Computed values

| Crystal | Space group | System | Method | Remark | Surface energy γ [J/m^2] |
|---|---|---|---|---|---|
| trigonal KScSe2 | No. 164 | (10-10) facet, 13.6 Å thick film | N12-SX | doubtful: it includes the strain energy of another functional's geometry | 0.41 |
| rhombohedral RuCuZn2 | No. 166 | (11-20) facet, 13.4 Å thick film | DFT-HSE06 | doubtful: it includes the strain energy of another functional's geometry | 1.58 |
| hexagonal Nb2CSi | No. 194 | (11-20) facet, 6.4 Å thick film | DFT-PBEsol | - | 2.72 |
| PdAg2 | I4/mmm | (001) surface, 11.8 Å film | EAM (force field) | - | 0.88 |